Computed values

At the r²SCAN+rVV10 level, a surface O atom (bonded to Ga and In, and to Si of the adsorbate; 0.1 Å below the adsorbate-free surface's top heavy atom) beside intact adsorbed Si2Cl6 on bare amorphous InGaZnO4 (coverage 0.86 per nm²) (remark: one small patch, and a learned potential made the glass; at best metastable, as a reacted form is lower) shows a bond length O-Ga of 1.89 Å, a bond length O-In of 2.17 Å and a bond length O-Si (to the adsorbate) of 1.68 Å.